First-principles data

Ni4AgSb in C2/m, #12 / MACE-MPA-0 (machine-learned potential) / V/N: 13.4 Å³ per atom
Ru4Al3In9 in P1, #1, ε_biax = -1.2% in the (001) plane / SevenNet-l3i5 (machine-learned potential) / V/N: 21.3 Å³ per atom